DFT results

## zincblende silicon carbide, Pt incorporated on the Si sublattice (Pt_Si), 3C polytype, charge -1, spin 3/2, about Td symmetry, nucleus: C with 3 Si at 1.85 Å and 1 Pt at 2.07 Å, 2.07 Å from the atom with the most spin, mean of 4 alike
DD-PBE0 on HSE06 geometries results
isotropic ¹³C hyperfine coupling constant: 5.85 MHz
¹³C anisotropic hyperfine parameter b (A∥ = a + 2b): 6.26 MHz
site spin magnetisation (Voronoi-cell integration): 0.261 electrons